First-principles data

r²SCAN+rVV10 predicts that silanol-terminated α-cristobalite SiO₂(101) (4.9 single silanols/nm²) with 3.7 OH/nm² replaced by Cl (1.63 nm² surface cell) has a mean QTAIM (Bader) atomic charge of added Cl bonded to 1 Si of -0.78 e and an average Cl-Si distance for added Cl with 1 bonded Si neighbors of 2.027 Å.